{"formula": "HfSnGeSiO8", "sg": "Imm2, No. 44", "xc": "PBE", "remark": "doubtful: it includes the strain energy of another functional's geometry", "ΔE_mix vs. Imm2 Sn2GeSiO8 and Imm2 Hf2GeSiO8 [meV atom⁻¹]": 5.548}